DFT results

compound  case  method  remark  result
bare amorphous Al2O3  surface Al atom (bonded to 5 O; 2.4 Å below the adsorbate-free surface's top heavy atom; one of 2 alike) beside intact adsorbed pyridine, coverage 0.90 per nm²  PBEsol ΔSCF on r²SCAN+rVV10 geometries  one small patch, and a learned potential made the glass; its calibration, in a metal, may not carry over; a bond of the surface opens  EB(Al 2p3/2) (adsorbate-free surface E_vac = 0, calibrated to one experimental line) 79.90 eV
AlN(0001) with 75% F coverage relative to the top-layer Al sites  surface Al atom (bonded to F and 3 N; 1.7 Å below the adsorbate-free surface's top heavy atom; one of 2 alike) beside intact adsorbed ZrCl4, θ = 1.00 nm⁻²  r²SCAN ΔSCF on r²SCAN+rVV10 geometries  its lab check passed, but had no case like this; the slab has an unscreened polarization field; the slab's own field lowers the top's lines by roughly 0.55 eV against the substrate's; its calibration, in a metal, may not carry over; a bond of the surface opens  EB(Al 2p3/2) (adsorbate-free surface E_vac = 0, calibrated to one experimental line) 79.73 eV
clean Al(111)  surface Al atom (bonded to 9 Al, and to C of the adsorbate; 0.1 Å above the adsorbate-free surface's top heavy atom; one of 2 alike) beside the adsorbed product of the step W(CO)5* → W(CO)4* + CO* (earlier: W(CO)6 dissociates at its bond to CO), θ = 0.91 nm⁻²  RPBE ΔSCF on r²SCAN+rVV10 geometries  its lab check passed, but had no case like this; the product may have lower forms  Al 2p3/2 BE (vs. EF, one-point calibration to experiment) 72.87 eV; Al 2p3/2 CLS relative to the substrate component 0.22 eV